Simulation summary

- KCdGaAs2 (Pnma), (010) surface: r²SCAN+rVV10 surface energy γ 0.5 J/m²
- MgPdAs(100) (F-43m): PBEsol surface energy γ 1.0 J/m²
- ordered Ta<sub>0.5</sub>Nb<sub>0.5</sub>Ni<sub>3</sub>(116) (P4/mmm), spin-restricted: r²SCAN surface energy γ 2.9 J/m²
- TiNbRu2 (Pm-3m), (211) surface: r²SCAN surface energy γ 2.5 J/m²